Simulation summary

PBEsol+DMFT run on PbZnNi6 (space group P-6m2) finished: largest lasting moment of a d shell in the paramagnet = 0.184 μB, largest instantaneous moment of a d shell = 0.988 μB, mass enhancement of the quasiparticles = 1.883